[r²SCAN] S at the Σ13 (510)[001] symmetric tilt grain boundary in bcc Mo, one solute per 0.76 nm² of boundary area (remark: not checked against measurements): ΔE_seg,FS from substitutional bulk Mo, minimum-energy site on either fracture surface, negative if bound = -5.11 eV